Calculated properties

| Formula | Space group | Method | Hole eff. mass (directional harmonic avg.) [mₑ] | Isotropic shear modulus μ (Hill approximation) [GPa] | Modulus of elasticity (Hill average) [GPa] | C11 [GPa] | C12 [GPa] |
|---|---|---|---|---|---|---|---|
| tetragonal K5AgO2Po | P4/mmm, No. 123 | DFT-LDA | 1.093 | 12.32 | 32.11 | 49.30 | 10.60 |